Calculated properties

With r2SCAN, we obtain for Ni3ZnGa3 in R-3m a mean Bader basin volume (Ni) of 12.7 Å³, a mean Bader basin volume (Zn) of 12.6 Å³ and a mean Bader basin volume (Ga) of 13.8 Å³.
With r2SCAN, we obtain for Ni5GaP2 in Immm a mean Bader basin volume (Ni) of 10.8 Å³, a mean Bader basin volume (Ga) of 13.0 Å³ and a mean Bader basin volume (P) of 13.5 Å³.